[DD-r2SCAN] 3C-SiC [F-43m], B on C's site, net spin 1 μB at charge 0 and 0 μB at charge -1 (remark: such values missed their lab check): relaxation energy (charge 0, from the geometry of charge -1) = 0.36 eV, Huang Rhys factor (charge 0, from the geometry of charge -1) = 5.0, effective phonon energy (charge 0, along the 0/-1 configuration coordinate) = 64 meV, relaxation energy (charge -1, from the geometry of charge 0) = 0.45 eV, Huang Rhys factor (charge -1, from the geometry of charge 0) = 5.6, effective phonon energy (charge -1, along the 0/-1 configuration coordinate) = 75 meV